First-principles data

[r2SCAN+rVV10] α-cristobalite SiO2(101) surface with 4.9 single silanol groups per nm², band of the symmetric Ga-O stretch of OH bonded to Ga (mixed with the Ga-O stretch of O bonded to Ga and Si; one mode per cell) at the reacting site before the step Ga-O-H* + HfCl4 → Ga-O-HfCl3* + HCl (earlier: GaMe3 binds at O-H and loses Me as CH4, then H2O replaces the grafted group's Me with OH, releasing CH4 (twice)), 1.6 nm² cell (remark: less sure, as it couples to atoms that were held): portion of the band attributable to the stated motion = 48 %